Simulation summary

Calculations on Si₃As₄ [P4̄3m, no. 215] (at the lattice parameters of Ge₃As₄) with LDA yield a Poisson's ratio (Hill average) of 0.206, a longitudinal speed of sound in a polycrystal of 4.930 km/s, a transverse speed of sound in a polycrystal of 3.001 km/s and an elastic Debye temperature of 351.5 K.